Simulation summary

* corundum (Al<sub>2</sub>O<sub>3</sub>), Fe interstitial defect, charge -1, spin 1/2, about C1 symmetry, nucleus: Al with 4 O at 1.78 to 2.20 Å and 1 Fe at 2.14 Å, 2.14 Å from the atom with the most spin: HSE06 (remark: this charge is never the stable one) ²⁷Al nuclear quadrupole coupling constant (NQCC) -19.5 MHz, η<sub>Q</sub> 0.56, spin-up minus spin-down electron count in the atom's Voronoi cell -0.079 electrons, integrated s spin density inside the atomic PAW sphere -0.032 electrons, PAW-sphere p spin population of the atom -0.023 electrons, d-projected spin magnetization within the atom's PAW sphere -0.004 electrons